When TaNb3Ti2C6 in C2/m, no. 12 is calculated with GGA-PBEsol, the calculated band gap is 0.00 eV.
When a Fe2Al(0001) slab in P-3m1, no. 164 (t_film = 12.7 Å) is calculated with r²SCAN, the density of states within about 0.2 eV of the Fermi level is 0.591 states/eV per atom, the spin polarisation near the Fermi level is -34.38 %, the largest spin moment on one atom is 2.775 μB and the orbital moment of the most magnetic element is 0.045 μB.
We ran GGA-PBEsol on Pt at the Cu position (next to 3 Ga and 6 La) in LaCuGa in P31m, no. 157 (site fraction 1/18) and found that its density of states within about 0.4 eV of the Fermi level is 0.561 states/eV per atom.
When ZrMn6AlIn3Sn2 in P-6m2, no. 187 is calculated with PET-OMat-S (machine-learned potential), the bulk modulus is 83 GPa.
We ran r²SCAN on a Ti6Co5Cu(001) slab in Immm, no. 71 (t_film = 12.5 Å) (remark: doubtful) and found that its net moment is 0.12 μB per atom.
When CaPdAuAg in I-4m2, no. 119 is calculated with r²SCAN, the lattice constant a is 4.231 Å and the lattice constant c is 8.359 Å.
When ScPd4Au in Cmmm, no. 65 is calculated with r²SCAN, the energy of formation is -0.63 eV per atom.
We ran GGA-PBEsol on a RuPt(11-20) slab in R-3m, no. 166 (t_film = 6.8 Å) and found that its density of states within about 0.2 eV of the Fermi level is 1.622 states/eV per atom.
When vanadium at the Ge position in kesterite Cu2ZnGeTe4 (site fraction 1/4) is calculated with N12 (remark: doubtful: the moment doesn't fit the electron count, so bands are partly filled on this k-mesh), the calculated gap between filled and empty levels is 0.000 eV.
We ran r²SCAN on a CrAs2(100) slab in C2/m, no. 12 (t_film = 7.6 Å) and found that its work function is 4.73 eV.
We ran HSE06 on a neutral O vacancy (2-fold site) in MnCu2O5 in C2/m, no. 12 (32-atom cell, μi = μi(pure element)) (remark: doubtful: it includes the strain energy of another functional's geometry) and found that its defect formation energy is -4.41 eV.
We ran GGA-PBEsol on a neutral Ti vacancy (site 1 of 3) in Ti5Ru6Al in Immm (24-atom cell) and found that its density of states within about 0.4 eV of the Fermi level is 0.603 states/eV per atom.
We ran BEEF-vdW on Ga at the B position (site 5 of 5) in MgB7 in Imma, no. 74 (site fraction 1/56) (remark: doubtful: it includes the strain energy of another functional's geometry) and found that its substitution energy is 3.16 eV.
When a CaAg2SiSe4(100) slab in I222, no. 23 (t_film = 10.6 Å) is calculated with rev-vdW-DF2 (remark: doubtful: it includes the strain energy of another functional's geometry), the surface energy is 0.38 J/m².
We ran HSE06 on CdPbS2 in P4/mmm and found that its density of states within about 0.4 eV of the Fermi level is 0.076 states/eV per atom.
When a 2D sheet of Ga2TeSe in Pnma, no. 62 (number of layers: 2) is calculated with r2SCAN+D3(BJ), the electron affinity is 3.84 eV.